At the DFT-r2SCAN level, half-Heusler ZrIrSb shows a m_e* of 0.42 m₀.
At the r²SCAN+SOC level, monoclinic Sb₂PS₂ (C2/m) shows a m_e* of 0.20 m₀.